Relaxed structures from a DFT study of these cases:
- an As vacancy with added F near the interface of Al2O3 on Ga-terminated GaAs(001)
- an As vacancy near the interface of Al2O3 on Ga-terminated GaAs(001)

They can include metastable forms and reference structures, such as a clean host or a free molecule. Learned potentials proposed many of the starting structures, and made any amorphous part.

A periodic cell (Al56As47FGa56H2O95, charge +2), relaxed in r2SCAN:
257
Lattice="11.3358 0 0 0 11.3358 0 -0.0466 0.1965 31.2178" pbc="T T T"
Ga 8.656 8.689 0.161
Ga 2.571 8.812 0.241
Ga 8.159 2.735 0.258
O 1.739 4.097 0.263
Ga 5.783 5.492 0.319
Ga 0.12 11.245 0.302
Ga 5.269 0.466 0.497
Ga 2.861 2.9 0.986
As 9.805 4.287 1.375
As 1.251 7.146 1.468
As 7.05 7.261 1.469
As 4.094 10.055 1.701
As 9.884 10.056 1.73
As 1.324 1.33 1.897
As 6.961 1.459 1.875
As 4.363 4.441 1.954
Ga 8.447 5.739 2.889
Ga 11.212 2.964 2.963
Ga 2.683 5.842 3.015
Ga 11.286 8.533 3.029
Ga 5.6 8.602 2.978
Ga 8.442 0.04 3.179
Ga 5.697 2.968 3.316
Ga 2.771 11.347 3.275
As 1.317 4.348 4.424
As 9.836 7.125 4.418
As 4.153 7.23 4.438
As 9.837 1.563 4.482
As 7.128 4.439 4.549
As 6.986 9.957 4.507
As 4.19 1.511 4.587
As 1.309 9.925 4.561
Ga 5.611 0.079 5.94
Ga 11.245 0.102 5.871
Ga 2.724 2.95 5.895
Ga 8.468 2.956 5.934
Ga 5.58 5.809 5.852
Ga 11.257 5.751 5.859
Ga 8.431 8.535 5.866
Ga 2.776 8.58 5.936
As 1.319 1.509 7.313
As 7.026 1.53 7.321
As 4.174 4.377 7.278
As 9.873 4.355 7.341
As 1.34 7.158 7.312
As 6.993 7.178 7.323
As 4.172 10.016 7.347
As 9.837 9.998 7.276
Ga 2.738 0.097 8.722
Ga 8.447 0.091 8.684
Ga 11.258 2.923 8.733
Ga 5.578 2.953 8.688
Ga 2.768 5.766 8.708
Ga 8.418 5.754 8.709
Ga 5.593 8.607 8.731
Ga 11.266 8.603 8.696
As 4.153 1.542 10.109
As 9.837 1.489 10.148
As 1.351 4.349 10.114
As 6.998 4.348 10.144
As 4.156 7.206 10.148
As 9.846 7.177 10.111
As 7.033 10.036 10.113
As 1.326 10.013 10.168
Ga 5.597 0.127 11.459
Ga 2.728 2.937 11.521
Ga 8.401 2.896 11.532
Ga 5.588 5.799 11.522
Ga 11.278 5.767 11.501
Ga 8.447 8.609 11.491
Ga 11.259 0.109 11.578
Ga 2.731 8.59 11.591
As 9.885 4.301 12.886
As 4.123 4.397 12.894
As 7.035 7.237 12.932
As 4.214 10.083 12.911
As 1.343 1.54 12.999
As 6.924 1.518 12.977
As 1.294 7.144 13.021
As 9.849 9.966 12.987
Ga 8.476 5.742 14.19
Ga 2.818 0.124 14.338
Ga 5.498 3.024 14.304
Ga 5.562 8.628 14.297
Ga 8.318 11.334 14.262
Ga 11.218 2.929 14.41
Ga 2.798 5.773 14.402
Ga -0.006 8.663 14.451
F 6.981 10.059 15.029
As 6.982 4.47 15.559
As 9.751 1.393 15.782
As 3.98 1.765 15.818
As 9.883 7.007 15.767
As 4.074 7.331 15.815
As 1.57 9.997 15.783
As 1.358 4.304 15.91
Ga 8.243 2.946 16.872
Ga 0.157 0.16 16.987
Ga 5.564 5.859 16.977
Ga 5.517 0.866 17.315
Ga 0.244 5.96 17.321
Ga 2.266 2.753 17.649
Ga 8.42 7.374 17.57
Ga 2.677 8.623 17.68
O 6.973 1.852 17.874
O 6.668 7.166 17.938
O 0.965 7.663 17.894
H 4.941 4.829 17.962
O 1.229 1.229 18.183
O 8.722 3.741 18.435
O 11.167 10.342 18.429
O 4.331 8.416 18.635
O 4.783 11.327 18.703
O 11.284 5.078 18.911
Al 11.185 8.646 18.872
O 2.835 3.869 19.02
O 9.556 7.792 18.976
O 2.331 9.985 19.207
Al 7.537 2.439 19.525
Al 5.809 7.632 19.568
Al 1.103 11.281 19.572
Al 10.043 3.888 19.683
Al 4.015 9.729 19.837
O 6.38 3.78 20.066
Al 4.38 4.031 20.135
Al 5.216 0.783 20.2
Al 1.384 4.761 20.16
O 4.919 6.043 20.217
O 6.935 0.768 20.31
O 9.141 2.316 20.285
O 0.349 3.171 20.345
O 1.89 6.603 20.309
O 7.342 6.902 20.384
O 6.086 9.326 20.396
O 0.04 8.614 20.641
Al 8.893 7.633 20.679
O 10.891 11.285 20.749
O 4.36 2.234 20.752
Al 7.224 5.192 20.822
O 9.049 4.931 20.858
O 1.857 0.883 20.99
Al 3.475 6.675 21.075
O 8.76 9.342 21.085
O 3.882 8.422 21.166
Al 7.352 10.481 21.198
O 4.26 11.001 21.201
Al 9.738 1.132 21.346
O 3.077 4.653 21.298
Al 0.593 7.072 21.46
Al 10.414 9.813 21.609
Al 0.899 2.205 21.671
O 0.306 5.286 21.655
Al 3.358 1.198 21.876
O 9.904 7.121 22.099
O 8.581 0.219 22.209
Al 5.031 9.258 22.303
Al 9.998 5.235 22.424
O 6.765 5.193 22.53
O 10.769 1.844 22.61
O 2.191 2.705 22.814
O 6.478 10.321 22.822
O 3.556 6.547 22.936
O 6.063 7.853 23.038
Al 2.995 4.465 23.064
O 1.063 7.657 23.064
O 6.678 2.089 23.257
O 9.026 3.829 23.301
O 10.774 9.691 23.328
Al 5.4 6.167 23.355
O 4.001 0.819 23.48
Al 7.234 3.773 23.519
O 4.647 4.361 23.632
O 3.736 9.379 23.627
Al 7.671 0.315 23.756
Al 10.66 7.587 23.872
Al 2.652 7.901 23.854
Al 9.848 2.436 24.011
O 10.652 5.789 24.046
Al 7.168 8.81 24.121
O 1.504 0.666 24.286
Al 5.354 1.589 24.294
O 8.269 10.154 24.546
Al 0.393 10.647 24.496
Al 3.091 10.872 24.492
Al 1.55 2.545 24.638
O 2.034 4.412 24.57
O 8.784 7.777 24.696
O 8.769 1.365 24.832
O 11.166 3.057 24.965
O 1.775 9.659 25.039
O 5.308 6.27 25.1
O 6.439 0.462 25.209
O 6.834 4.201 25.16
Al 5.027 4.432 25.438
Al 10.875 4.772 25.426
O 4.699 2.625 25.528
O 2.325 7.156 25.509
Al 9.489 9.368 25.529
O 11.025 8.16 25.592
O 6.127 8.934 25.633
O 10.613 10.765 25.838
Al 2.247 5.43 26.046
O 4.001 11.377 25.96
O 9.394 5.114 26.338
Al 1.336 8.442 26.273
Al 7.803 1.127 26.427
O 2.04 2.285 26.389
Al 5.859 7.317 26.37
Al 5.661 10.501 26.396
Al 8.961 7.075 26.526
Al 3.719 1.717 26.625
Al 7.615 4.548 26.728
O 3.758 4.831 26.654
O 0.629 5.202 26.757
O 7.341 6.484 26.84
O 7.932 2.76 27.033
O 8.866 8.889 27.106
O 4.606 7.213 27.593
Al 10.55 11.081 27.569
O 6.695 11.473 27.615
O 9.086 0.674 27.807
Al 0.87 2.288 27.792
O 6.043 4.502 27.786
O 2.097 9 27.782
O 4.839 9.814 27.867
O 0.714 0.542 28.03
O 10.677 3.146 27.997
O 9.956 6.9 28.006
Al 10.398 5.155 28.116
O 4.359 1.66 28.239
Al 4.498 5.518 28.267
Al 9.017 2.63 28.431
Al 3.753 8.513 28.416
O 11.014 9.68 28.507
O 8.617 4.495 28.738
Al 9.659 8.534 28.775
Al 4.822 11.289 28.796
Al 1.428 10.339 28.93
O 1.866 2.829 29.138
O 3.006 5.391 29.098
Al 7.691 11.44 29.228
Al 6.939 4.836 29.285
O 3.024 11.276 29.313
Al 3.14 1.707 29.551
O 0.089 5.325 29.597
O 5.667 6.007 29.724
O 8.428 9.829 29.712
Al 1.708 4.571 29.803
O 8.282 1.834 29.88
O 3.535 8.464 30.096
O 6.013 11.432 30.096
H 10.767 0.942 30.379
O 9.78 7.714 30.476
O 1.166 10.125 30.71
O 6.897 4.212 30.924
O 3.946 1.968 31.069
Ga 10.851 6.252 31.142

A periodic cell (Al56As47FGa56H2O95, charge +2), relaxed in r2SCAN:
257
Lattice="11.3358 0 0 0 11.3358 0 -0.0466 0.1965 31.2178" pbc="T T T"
Ga 8.659 8.695 0.164
Ga 2.574 8.815 0.24
Ga 8.161 2.74 0.259
O 1.731 4.092 0.277
Ga 5.788 5.498 0.321
Ga 0.126 11.248 0.307
Ga 5.272 0.467 0.499
Ga 2.864 2.9 0.992
As 9.813 4.288 1.377
As 1.258 7.146 1.47
As 7.058 7.261 1.477
As 4.102 10.05 1.704
As 9.893 10.056 1.736
As 1.332 1.326 1.906
As 6.969 1.458 1.877
As 4.371 4.441 1.955
Ga 8.457 5.737 2.891
Ga 11.221 2.964 2.964
Ga 2.692 5.839 3.016
Ga 11.295 8.531 3.031
Ga 5.606 8.597 2.982
Ga 8.453 0.042 3.182
Ga 5.706 2.965 3.315
Ga 2.783 11.342 3.279
As 1.328 4.343 4.428
As 9.848 7.12 4.423
As 4.162 7.22 4.446
As 9.852 1.561 4.49
As 6.998 9.952 4.508
As 4.204 1.504 4.591
As 7.14 4.433 4.551
As 1.322 9.918 4.566
Ga 5.627 0.069 5.94
Ga 11.264 0.097 5.875
Ga 2.738 2.943 5.897
Ga 8.482 2.955 5.939
Ga 11.27 5.745 5.863
Ga 5.591 5.796 5.857
Ga 8.442 8.531 5.866
Ga 2.783 8.569 5.942
As 1.342 1.498 7.321
As 7.045 1.519 7.322
As 4.19 4.359 7.288
As 1.35 7.146 7.324
As 7.009 7.166 7.323
As 4.191 10.002 7.345
As 9.853 9.991 7.277
As 9.89 4.351 7.351
Ga 2.771 0.086 8.724
Ga 8.474 0.09 8.685
Ga 5.593 2.924 8.695
Ga 11.282 2.916 8.736
Ga 2.781 5.749 8.713
Ga 8.439 5.756 8.717
Ga 5.602 8.583 8.729
Ga 11.268 8.591 8.702
As 4.19 1.505 10.137
As 1.372 4.333 10.125
As 7.018 4.33 10.134
As 9.851 7.179 10.141
As 7.054 10.019 10.096
As 9.867 1.48 10.157
As 4.172 7.183 10.155
As 1.351 9.997 10.156
Ga 2.754 2.908 11.524
Ga 8.438 2.909 11.529
Ga 5.6 5.756 11.518
Ga 11.304 5.765 11.507
Ga 8.435 8.624 11.513
Ga 5.644 11.406 11.48
Ga 11.313 0.102 11.573
Ga 2.728 8.56 11.587
As 9.911 4.312 12.897
As 4.143 4.352 12.904
As 7.043 7.201 12.945
As 4.228 10.04 12.933
As 1.382 1.526 13.02
As 6.96 1.505 12.989
As 1.316 7.123 13.035
As 9.913 9.939 12.996
Ga 8.725 0.33 14.123
Ga 8.527 5.755 14.238
Ga 5.239 8.245 14.182
Ga 5.521 3.003 14.34
Ga 2.848 0.1 14.376
Ga 11.305 2.994 14.412
Ga 2.771 5.684 14.416
Ga -0.017 8.574 14.52
As 7.002 4.468 15.552
As 9.888 1.517 15.841
As 9.812 7.072 15.837
As 1.592 9.955 15.79
As 4.042 1.712 15.852
As 3.983 7.183 15.901
As 1.348 4.33 15.958
Ga 8.24 2.965 16.887
Ga 0.228 0.156 16.993
Ga 5.636 5.832 17.033
F 7.786 9.684 17.168
Ga 5.605 0.779 17.341
Ga 0.153 6.01 17.344
Ga 8.254 7.963 17.474
Ga 2.29 2.76 17.663
Ga 2.607 8.665 17.777
O 7.008 1.841 17.878
O 6.643 7.172 17.945
O 0.909 7.704 17.922
H 5.012 4.762 17.982
O 1.266 1.238 18.194
O 11.182 10.389 18.442
O 8.725 3.72 18.455
O 4.286 8.425 18.637
O 4.776 11.336 18.73
O 11.27 5.092 18.922
O 9.486 7.897 18.935
Al 11.106 8.691 18.875
O 2.838 3.892 19.018
O 2.335 10.014 19.247
Al 7.545 2.449 19.538
Al 5.798 7.631 19.546
Al 1.098 11.299 19.604
Al 10.036 3.902 19.699
Al 4.041 9.752 19.851
O 6.381 3.791 20.073
Al 4.375 4.062 20.135
Al 5.203 0.816 20.219
Al 1.376 4.782 20.167
O 4.887 6.051 20.205
O 6.921 0.789 20.322
O 9.137 2.335 20.322
O 0.347 3.186 20.35
O 1.873 6.625 20.308
O 7.31 6.921 20.407
O 6.047 9.341 20.392
Al 8.87 7.654 20.637
O 0.011 8.634 20.638
O 4.344 2.263 20.767
Al 7.222 5.208 20.822
O 10.881 11.292 20.771
O 9.04 4.948 20.861
O 1.844 0.904 21.012
Al 3.457 6.697 21.075
O 8.729 9.352 21.105
O 3.861 8.442 21.181
Al 7.331 10.493 21.195
O 4.254 11.03 21.221
O 3.054 4.669 21.3
Al 9.732 1.141 21.366
Al 0.569 7.093 21.453
Al 10.383 9.82 21.622
Al 0.889 2.23 21.685
O 0.296 5.302 21.66
Al 3.347 1.221 21.892
O 9.891 7.14 22.081
O 8.57 0.228 22.218
Al 5.017 9.268 22.314
Al 9.985 5.261 22.423
O 6.75 5.203 22.53
O 10.764 1.858 22.626
O 2.18 2.726 22.828
O 6.466 10.33 22.827
O 3.544 6.558 22.938
O 6.047 7.865 23.046
Al 2.98 4.487 23.066
O 1.051 7.676 23.059
O 6.668 2.101 23.261
O 9.017 3.849 23.307
O 10.753 9.696 23.343
Al 5.389 6.179 23.357
O 3.986 0.84 23.498
Al 7.225 3.786 23.517
O 4.631 4.373 23.636
O 3.724 9.394 23.64
Al 7.659 0.33 23.76
Al 2.64 7.914 23.849
Al 10.648 7.612 23.868
Al 9.838 2.457 24.021
O 10.639 5.813 24.046
Al 7.159 8.826 24.119
O 1.49 0.683 24.296
Al 5.345 1.607 24.3
Al 0.379 10.663 24.5
Al 3.078 10.887 24.502
Al 1.54 2.561 24.645
O 2.021 4.433 24.577
O 8.253 10.172 24.559
O 8.774 7.795 24.697
O 8.759 1.382 24.838
O 11.158 3.078 24.973
O 1.759 9.677 25.046
O 5.299 6.28 25.104
O 6.428 0.478 25.216
O 6.823 4.21 25.161
Al 5.015 4.446 25.437
Al 10.873 4.796 25.424
O 4.692 2.64 25.538
O 2.318 7.172 25.508
Al 9.477 9.382 25.531
O 11.013 8.168 25.598
O 6.119 8.944 25.636
O 10.601 10.778 25.844
Al 2.242 5.449 26.049
O 3.99 11.387 25.972
O 9.391 5.125 26.342
Al 1.325 8.454 26.274
Al 7.795 1.142 26.43
O 2.035 2.3 26.397
Al 5.855 7.328 26.37
Al 5.654 10.511 26.395
Al 8.961 7.087 26.526
Al 3.713 1.729 26.631
Al 7.609 4.561 26.722
O 3.752 4.847 26.664
O 0.624 5.222 26.762
O 7.339 6.494 26.837
O 7.931 2.775 27.041
O 8.862 8.899 27.112
O 4.605 7.221 27.599
Al 10.544 11.09 27.574
O 6.686 11.486 27.622
O 9.078 0.682 27.814
Al 0.868 2.295 27.799
O 6.047 4.514 27.796
O 2.094 9.007 27.784
O 4.839 9.823 27.87
O 0.71 0.549 28.036
O 10.678 3.155 28.003
O 9.951 6.909 28.012
Al 10.402 5.165 28.117
O 4.358 1.674 28.245
Al 4.504 5.526 28.275
Al 9.017 2.645 28.436
Al 3.752 8.524 28.416
O 11.011 9.69 28.513
O 8.627 4.505 28.754
Al 9.657 8.542 28.777
Al 4.831 11.302 28.791
Al 1.428 10.348 28.93
O 1.862 2.83 29.149
O 3.031 5.375 29.134
Al 7.694 11.449 29.229
Al 6.949 4.849 29.29
O 3.027 11.282 29.314
Al 3.141 1.711 29.556
O 0.099 5.336 29.599
O 5.685 6.028 29.729
O 8.428 9.837 29.72
Al 1.713 4.57 29.816
O 8.286 1.842 29.886
O 3.535 8.462 30.097
O 6.015 11.441 30.099
H 10.768 0.951 30.393
O 9.784 7.721 30.482
O 1.17 10.13 30.712
O 6.898 4.218 30.928
O 3.947 1.967 31.077
Ga 10.855 6.259 31.142

A periodic cell (Al56As47FGa56H2O95, charge +1, net moment 1 μB), relaxed in r2SCAN:
257
Lattice="11.3358 0 0 0 11.3358 0 -0.0466 0.1965 31.2178" pbc="T T T"
Ga 8.657 8.693 0.166
Ga 2.573 8.815 0.241
Ga 8.158 2.736 0.266
O 1.728 4.087 0.266
Ga 5.785 5.498 0.327
Ga 0.124 11.248 0.313
Ga 5.265 0.466 0.496
Ga 2.858 2.898 0.989
As 9.806 4.288 1.386
As 1.252 7.149 1.477
As 7.051 7.264 1.486
As 4.094 10.053 1.71
As 9.883 10.058 1.742
As 1.325 1.33 1.914
As 6.956 1.458 1.882
As 4.36 4.441 1.959
Ga 8.447 5.737 2.908
Ga 11.209 2.963 2.983
Ga 2.68 5.839 3.032
Ga 11.283 8.531 3.046
Ga 5.596 8.6 2.998
Ga 8.437 0.042 3.195
Ga 5.69 2.964 3.328
Ga 2.77 11.343 3.292
As 1.311 4.347 4.445
As 9.832 7.123 4.44
As 9.833 1.563 4.505
As 4.146 7.225 4.461
As 6.98 9.957 4.526
As 4.186 1.507 4.608
As 7.122 4.434 4.565
As 1.306 9.922 4.58
Ga 11.242 0.097 5.899
Ga 2.717 2.943 5.923
Ga 11.249 5.746 5.89
Ga 5.573 5.799 5.88
Ga 8.424 8.535 5.892
Ga 5.602 0.072 5.971
Ga 8.46 2.955 5.964
Ga 2.764 8.572 5.966
As 1.314 1.502 7.344
As 7.022 1.522 7.347
As 4.167 4.365 7.308
As 1.325 7.153 7.346
As 6.984 7.175 7.345
As 9.829 9.996 7.303
As 9.863 4.355 7.376
As 4.159 10.007 7.377
Ga 8.445 0.091 8.726
Ga 5.566 2.93 8.726
Ga 2.755 5.754 8.742
Ga 11.244 8.596 8.739
Ga 2.727 0.086 8.769
Ga 11.248 2.913 8.772
Ga 8.408 5.763 8.752
Ga 5.58 8.593 8.766
As 1.342 4.336 10.146
As 7.028 10.023 10.137
As 4.16 1.508 10.157
As 9.831 1.484 10.197
As 6.988 4.334 10.164
As 4.141 7.192 10.182
As 9.819 7.191 10.171
As 1.293 10.012 10.209
Ga 5.624 0.097 11.525
Ga 11.271 5.768 11.535
Ga 2.722 2.909 11.552
Ga 8.393 2.9 11.581
Ga 5.563 5.756 11.552
Ga 2.696 8.577 11.618
Ga 8.426 8.644 11.574
Ga 11.226 0.095 11.665
As 9.879 4.316 12.922
As 4.103 4.357 12.934
As 1.355 1.523 13.043
As 6.928 1.52 13.028
As 7.012 7.202 12.966
As 4.191 10.062 12.958
As 1.275 7.142 13.052
As 9.784 10 13.111
Ga 5.22 8.273 14.198
Ga 8.489 5.752 14.271
Ga 2.845 0.144 14.433
Ga 5.458 2.972 14.372
Ga 11.264 2.971 14.428
Ga 2.721 5.69 14.43
Ga 8.355 0.147 14.473
Ga 11.263 8.607 14.516
As 6.986 4.425 15.565
As 9.868 1.495 15.835
As 1.567 9.956 15.786
As 9.807 7.067 15.853
As 3.98 7.161 15.907
As 4.099 1.647 15.951
As 1.337 4.303 15.96
Ga 8.26 2.941 16.907
Ga 0.208 0.161 17.004
Ga 5.645 5.803 17.034
Ga 5.893 0.488 17.179
Ga 0.165 5.987 17.347
F 7.799 9.682 17.433
Ga 8.28 7.937 17.517
Ga 2.349 2.718 17.639
Ga 2.635 8.637 17.732
O 7.035 1.819 17.888
O 0.933 7.679 17.919
H 5.002 4.755 18.004
O 6.667 7.128 17.95
O 1.278 1.225 18.2
O 8.734 3.734 18.469
O 11.201 10.366 18.454
O 4.315 8.372 18.622
O 4.896 11.219 18.62
O 11.285 5.078 18.934
Al 11.142 8.666 18.879
O 2.835 3.889 19
O 9.532 7.851 18.962
O 2.377 10.003 19.208
Al 7.568 2.437 19.526
Al 5.824 7.597 19.539
Al 1.131 11.278 19.584
Al 10.056 3.887 19.7
Al 4.089 9.73 19.788
Al 5.243 0.789 20.064
O 6.409 3.78 20.079
Al 4.398 4.05 20.088
Al 1.402 4.754 20.152
O 4.917 6.038 20.205
O 6.95 0.765 20.313
O 9.159 2.321 20.319
O 1.893 6.602 20.301
O 0.366 3.167 20.363
O 7.341 6.9 20.411
O 6.077 9.296 20.414
Al 8.894 7.641 20.648
O 0.053 8.625 20.645
O 4.37 2.227 20.654
Al 7.254 5.187 20.823
O 10.912 11.284 20.778
O 9.07 4.928 20.879
O 1.877 0.878 21.01
Al 3.48 6.687 21.053
O 8.757 9.343 21.11
O 4.31 11.025 21.131
O 3.87 8.434 21.155
Al 7.352 10.488 21.186
O 3.09 4.645 21.281
Al 9.756 1.13 21.363
Al 0.6 7.075 21.449
Al 10.415 9.808 21.615
Al 0.92 2.202 21.687
O 0.331 5.288 21.674
Al 3.426 1.171 21.801
O 9.919 7.13 22.086
O 8.588 0.226 22.221
Al 5.05 9.244 22.265
Al 10.018 5.248 22.426
O 6.774 5.193 22.534
O 10.786 1.84 22.632
O 2.182 2.74 22.832
O 6.488 10.314 22.825
O 3.561 6.551 22.92
Al 2.986 4.474 23.045
O 6.064 7.852 23.039
O 1.071 7.668 23.058
O 6.689 2.098 23.259
O 9.04 3.842 23.323
Al 5.403 6.168 23.339
O 10.768 9.689 23.344
O 4.01 0.829 23.44
Al 7.247 3.78 23.519
O 4.64 4.367 23.62
O 3.745 9.393 23.603
Al 7.675 0.331 23.754
Al 2.666 7.911 23.827
Al 10.67 7.607 23.86
Al 9.86 2.445 24.02
O 10.655 5.81 24.054
Al 7.163 8.836 24.102
O 1.512 0.681 24.289
Al 5.35 1.601 24.275
Al 0.399 10.663 24.492
Al 3.096 10.886 24.458
Al 1.556 2.566 24.629
O 2.041 4.437 24.575
O 8.263 10.174 24.565
O 8.789 7.795 24.696
O 8.772 1.38 24.843
O 11.174 3.072 24.979
O 1.783 9.675 25.025
O 5.303 6.274 25.09
O 6.435 0.481 25.208
O 6.824 4.201 25.163
Al 5.013 4.44 25.415
Al 10.883 4.789 25.427
O 4.685 2.633 25.512
O 2.343 7.173 25.498
Al 9.494 9.379 25.519
O 11.033 8.167 25.594
O 6.124 8.943 25.625
O 10.621 10.775 25.84
O 4 11.386 25.937
Al 2.255 5.45 26.04
O 9.398 5.119 26.347
Al 1.348 8.456 26.253
Al 7.801 1.142 26.425
O 2.041 2.296 26.388
Al 5.858 7.324 26.353
Al 5.658 10.512 26.379
Al 8.966 7.088 26.517
Al 3.716 1.72 26.61
Al 7.61 4.559 26.721
O 3.766 4.845 26.661
O 0.638 5.221 26.762
O 7.343 6.493 26.826
O 7.934 2.773 27.045
O 8.877 8.903 27.106
O 4.615 7.222 27.594
Al 10.549 11.086 27.569
O 6.689 11.484 27.616
O 9.083 0.679 27.813
Al 0.872 2.296 27.786
O 6.059 4.514 27.807
O 2.096 9.01 27.774
O 4.835 9.827 27.855
O 0.712 0.551 28.034
O 10.682 3.154 28.003
O 9.95 6.909 28.009
Al 10.404 5.165 28.116
O 4.36 1.668 28.226
Al 4.516 5.525 28.271
Al 9.021 2.643 28.439
Al 3.754 8.526 28.406
O 11.014 9.693 28.521
O 8.636 4.503 28.765
Al 9.66 8.542 28.774
Al 4.834 11.302 28.781
Al 1.431 10.348 28.928
O 1.868 2.834 29.135
O 3.044 5.375 29.135
Al 7.696 11.448 29.224
Al 6.959 4.853 29.298
O 3.031 11.284 29.306
Al 3.145 1.713 29.542
O 0.104 5.341 29.596
O 5.694 6.034 29.734
O 8.426 9.834 29.718
Al 1.718 4.572 29.807
O 8.286 1.839 29.887
O 3.527 8.471 30.087
O 6.013 11.441 30.094
H 10.767 0.949 30.396
O 9.782 7.72 30.481
O 1.174 10.136 30.713
O 6.896 4.216 30.933
O 3.943 1.969 31.068
Ga 10.855 6.255 31.145
